Calculated properties

[r2SCAN] Nb2MoOs (Fm-3m): density-of-states ratio g(E_F)/⟨g(E)⟩ (average taken on the emptier side) = 0.57, average density of states on the emptier side = 0.58 per eV per atom
[r2SCAN] Cu2As (P4/nmm): density-of-states ratio g(E_F)/⟨g(E)⟩ (average taken on the emptier side) = 1.29, average density of states on the emptier side = 0.25 per eV per atom
[r2SCAN] Ta2Cs3Te6 (Cm, No. 8): density-of-states ratio g(E_F)/⟨g(E)⟩ (average taken on the emptier side) = 0.27, average density of states on the emptier side = 0.46 per eV per atom
[r2SCAN] TaCsTe3 (Cmc21, No. 36): density-of-states ratio g(E_F)/⟨g(E)⟩ (average taken on the emptier side) = 0.46, average density of states on the emptier side = 0.57 per eV per atom